Computed values

- LaZn₃Ge (space group Cmcm, #63): r2SCAN+rVV10 ΔEf -0.54 eV atom⁻¹
- Y3Cu4Si4 (space group Immm): DFT (PBEsol) ΔEf -0.70 eV atom⁻¹
- Nd₅Te₆ (space group C2/m, #12): r2SCAN meta-GGA ΔEf -1.74 eV atom⁻¹
- BaBS₃ (space group P1, #1): r2SCAN+rVV10 ΔEf -1.29 eV atom⁻¹
- Bi2Te2S (space group Pnma): r2SCAN+rVV10 ΔEf -0.28 eV atom⁻¹
- Co16Ru47Hg (space group Cm): r2SCAN meta-GGA ΔEf 0.16 eV atom⁻¹
- LaWN₃ (space group C2/c, #15): r2SCAN meta-GGA ΔEf -1.19 eV atom⁻¹
- Li₂Si₂O₅ (space group Ccc2, #37), non-spin-polarized: r2SCAN meta-GGA ΔEf -2.83 eV atom⁻¹ [experiment: Li2Si2O5 (Ccc2): formation enthalpy -602.5 kcal/mol, or -2.903 eV/atom (298 K, crystalline, from the elements)]